First-principles data

LiGa2Al4SnAs7 in P3m1 by HSE06 hybrid DFT => theoretical bandgap 1.4 eV
TiW3O8 in P63mc by r²SCANh => theoretical bandgap 1.6 eV
ordered ZnSnSb1.5P0.5 in C2 by HSE06 hybrid DFT => theoretical bandgap 0.6 eV
antifluorite lithium telluride by DD-r²SCANH with spin-orbit coupling => theoretical bandgap 3.7 eV